Task: estimate the r²SCAN+rVV10 on rescaled rev-vdW-DF2 geometries result for outward diffusion of P at the Al-terminated γ-TiAl(110) surface (indices of the four-atom cell, 1.5 P atoms/nm², from its most stable site 2.15 to 5 Å deep to that up to 2.15 Å deep) (remark: not checked against measurements; the slab may have a lower magnetic state; metastable, as a structure with a displaced host atom lies over 1 eV lower; a whole plane shifted sideways, so it may depend on the slab's size; not the effective barrier, as the route passes a lower minimum that would trap the atom).
Answer: energy of the saddle point relative to the starting site, without zero-point energy 1.57 eV

Q: What does rev-vdW-DF2 give for diffusion of subsurface O toward the Si-terminated CoSi$_{2}$(111) surface (the most weakly bound atom of an adsorbed layer of 10.1 O atoms/nm² (5 per cell), with the others left on the surface, from its most stable site 2.58 to 5.16 Å deep to that up to 2.58 Å deep) (remark: not checked against measurements; the thin clean slab is slightly more stable with its upper planes slid; the layer reconstructs the surface, and other reconstructions may be lower; metastable, as a structure with a displaced host atom lies lower; the saddle leads to a state with a displaced host atom; not the effective barrier, as the route passes a lower minimum that would trap the atom)?
A: The energy of the saddle point relative to the starting site, without zero-point energy is 0.39 eV.

Task: estimate the r²SCAN+rVV10 on rescaled rev-vdW-DF2 geometries result for outward hopping of atomic sulfur at Si-terminated tetragonal WSi$_{2}$(112) (1.2 S atoms/nm², from its most stable site 2.15 to 4.3 Å deep to that up to 2.15 Å deep) (remark: not checked against measurements; metastable, as a structure with a displaced host atom lies over 1 eV lower; a lower route may have been missed; the saddle leads to a state with a displaced host atom; not the effective barrier, as the route passes a lower minimum that would trap the atom).
Answer: energy of the saddle point relative to the starting site, without zero-point energy 0.57 eV

Task: estimate the rev-vdW-DF2 result for diffusion of subsurface O toward the Al-terminated RuAl(100) surface (the most weakly bound atom of an adsorbed layer of 5.6 O atoms/nm² (4 per cell), with the others left on the surface, from its most stable site 2.15 to 4.3 Å deep to that up to 2.15 Å deep) (remark: not checked against measurements; the saddle leads to a state with another adatom moved; not the effective barrier, as the route passes a lower minimum that would trap the atom).
Answer: energy of the saddle point relative to the starting site, without zero-point energy 1.34 eV

Q: What does r²SCAN+rVV10 on rescaled rev-vdW-DF2 geometries give for O diffusing outward at the Ru(10$\bar{1}$0) surface (the most weakly bound atom of an adsorbed layer of 4.3 O atoms/nm² (3 per cell), with the others left on the surface, from its most stable site 2.15 to 4.3 Å deep to that up to 2.15 Å deep) (remark: not checked against measurements; not the effective barrier, as the route passes a lower minimum that would trap the atom)?
A: The energy of the saddle point relative to the starting site, without zero-point energy is 1.56 eV.